Simulation summary

crystal; symmetry; case; functional; Bader charge of Ir (in the lowest state) [e]; magnetic moment of Ir (in the lowest state) [μB]; relaxation volume (in the lowest state) [Å³]; shortest Ir-Si distance (in the lowest state) [Å]; shortest Ir-Mo distance (in the lowest state) [Å]
MoSi2; I4/mmm; Ir migration by the vacancy mechanism, starting from Ir on Si's site and a vacancy of Si, whose lowest pair has Ir moved to Mo's site; r²SCAN; -1.61; 0; -0.7; 2.44; 2.60